Calculated properties

Within rev-vdW-DF2, the detachment of a ligand from Mo(acac)3* to form Mo(acac)2* and acac* on the (110) facet of molybdenum (acac: acetylacetonate) (remark: this method missed its lab check; the barrier may be too low, as DFT didn't follow the whole path; an earlier saddle may be higher) is found to have an Ea from the adsorbed reactant of 1.02 eV and a saddle-point energy with respect to the gaseous reactant of -5.81 eV.

Within optB88-vdW//rev-vdW-DF2, the reaction Mo(N(CH3)2)* → Mo(CH3NCH2)* + H* on Si-terminated Mo3Si(110) (remark: the same calculation in rev-vdW-DF2 missed its lab check; the barrier may be too low, as DFT didn't follow the whole path) is found to have an Ea from the adsorbed reactant of 0.92 eV.

Within r²SCAN+rVV10//rev-vdW-DF2, Mo(NH₂)F₆*-to-Mo(HF)(NH)F₅* conversion on Mo/N-terminated beta-Mo₂N(001) (remark: the same calculation in rev-vdW-DF2 missed its lab check; may include the slab's own magnetism; only an estimate, as no saddle converged) is found to have an Ea from the adsorbed reactant of 1.28 eV.

Within r²SCAN+rVV10//rev-vdW-DF2, CCCCC(a) → CCCC(a) + C(a) on IrSi(011) (Si termination, b < a < c) (remark: the same calculation in rev-vdW-DF2 missed its lab check) is found to have an Ea from the adsorbed reactant of 1.80 eV.

the elementary step PtO₂* + * → PtO* + O* on Pt(111) was studied in optB88-vdW//rev-vdW-DF2 (remark: the same calculation in rev-vdW-DF2 missed its lab check), where its Ea from the adsorbed reactant equals 1.10 eV and its saddle-point energy with respect to the gaseous reactant equals -1.86 eV.

Within RPBE//rev-vdW-DF2, the elementary step *IrO → *Ir + *O on Ir(111) (remark: a much lower path may exist) is found to have an Ea from the adsorbed reactant of 2.01 eV.

the reaction cyclo[CCHCHCHCHCH]* → cyclo[CCCHCHCHCH]* + H* on Si-terminated hexagonal MoSi2(10-11) was studied in rev-vdW-DF2 (remark: this method missed its lab check), where its Ea from the adsorbed reactant equals 0.92 eV.

Within RPBE//rev-vdW-DF2, surface decomposition of NbCl₅* to NbCl₄* + Cl* on the Si termination of NbSi₂(101̄2) (remark: the surface itself rearranges; it probably has a faster way to split) is found to have an Ea from the adsorbed reactant of 0.33 eV and a saddle-point energy with respect to the gaseous reactant of -0.52 eV.

the reaction CH4* → CH3* + H* on Co(0001) was studied in rev-vdW-DF2 (remark: this method missed its lab check), where its Ea from the adsorbed reactant equals 0.88 eV and its saddle-point energy with respect to the gaseous reactant equals 0.76 eV.

Within r²SCAN+rVV10//rev-vdW-DF2, the elementary step CH₂CHCHC* + * → CHCHCHC* + H* on Ni(111) (remark: the same calculation in rev-vdW-DF2 missed its lab check) is found to have an Ea from the adsorbed reactant of 0.63 eV.

the reaction Sc(Me-amd)2* → Sc(CH3NC(CH3)NCH2)(Me-amd)* + H* on Al/Sc-terminated Al3Sc(111) (Me-amd: N,N'-dimethylacetamidinate) was studied in optB88-vdW//rev-vdW-DF2 (remark: the same calculation in rev-vdW-DF2 missed its lab check), where its Ea from the adsorbed reactant equals 0.98 eV.

Within r²SCAN+rVV10//rev-vdW-DF2, the reaction Ta(Cp)* → Ta(cyclo[CCHCHCHCH])* + H* on N-terminated ε-TaN(10-11) (remark: the same calculation in rev-vdW-DF2 missed its lab check) is found to have an Ea from the adsorbed reactant of 0.66 eV.